CaFe₃Si₄O₁₂ (space group C2) was studied in r²SCAN+U, where its theoretical lowest direct bandgap equals 2.57 eV.

Within r²SCAN, Hf2CoCuGe2 (space group Pmc21) is found to have a ΔHf of -0.57 eV per atom.

Within HSE, alpha-GeTe (space group R3m) is found to have a theoretical band gap Eg of 0.77 eV. In the lab, GeTe (R3m) shows an optical gap of 0.8 eV (crystalline, approximate absorption edge, probably Burstein-shifted above the true gap).

Within r²SCAN, MnCoAl₅ (space group P4/mmm) is found to have a shear modulus of 71 GPa and an elastic modulus of 175 GPa.

The (202̄1) face of ScFeGe (space group P6̄2m) was studied in r²SCAN, where its surface formation energy equals 1.60 J/m^2.

The (0001) face of MgZr₂H₆ (space group R3̄m) was studied in r²SCAN, where its surface formation energy equals 0.90 J/m^2.

Within HSE, LaZn₂PN₄ (space group I4̄2m) is found to have a theoretical band gap Eg of 3.27 eV.

Within r²SCAN, AgGa₂Te₃I (space group Cm) is found to have a shear modulus of 13 GPa and an elastic modulus of 33 GPa.

Within r²SCAN, Pd₄Au₄Cd (space group I4/mmm) is found to have a magnetic moment of 0.00 Bohr magnetons per atom.

Within r²SCAN+U, Li₄Mn₂Si₃O₁₀ (space group C2/c) is found to have a ΔHf of -2.69 eV per atom.

Nb₂MnCo₃ (space group P6₃/mmc) was studied in r²SCAN, where its ρ_calc equals 8.75 g/cc, its signed distance to the hull of all other phases (positive above) equals 119 meV/atom, its E_coh equals 5.12 eV per atom and its total density of states (TDOS) at EF equals 1.21 per eV per atom.

ZnCN₂ (space group I4̄2d) was studied in derived from G0W0@HSE06, where its G0W0 correction to the HSE06 band gap equals 1.13 eV.